Q: What does r2SCAN give for VFeIrAl in F-43m, #216?
A: The wavelength of the dip in reflectivity is 520 nm and the reflectance at the dip minimum is 52 %.

Task: estimate the r2SCAN result for Th₂CoNi in P2₁/m, #11.
Answer: Ni quadrupolar coupling magnitude 18.8 MHz and highest Ni NQR frequency 10.2 MHz